Ge3Si3N8 [R3, #146], neutral nitrogen vacancy (next to 2 Ge and 1 Si), 28-atom cell by DFT (PBE) => avg. 1NN radial relaxation around the defect (+ outward, − inward) -0.092 Å, maximum atomic displacement in the host lattice 0.278 Å
NiSbSe [P213, #198], neutral antimony vacancy, 24-atom cell by DFT (PBEsol) => avg. 1NN radial relaxation around the defect (+ outward, − inward) 0.062 Å, maximum atomic displacement in the host lattice 0.111 Å
HfSSe [P3m1, #156], neutral selenium vacancy (site 2 of 3), 36-atom cell by PBE+D3(BJ) => avg. 1NN radial relaxation around the defect (+ outward, − inward) 0.060 Å, maximum atomic displacement in the host lattice 0.061 Å
orthorhombic KNbO3, neutral niobium vacancy, under -1% of biaxial strain in the (100) plane, 30-atom cell by DFT (PBEsol) => avg. 1NN radial relaxation around the defect (+ outward, − inward) -0.236 Å, maximum atomic displacement in the host lattice 1.547 Å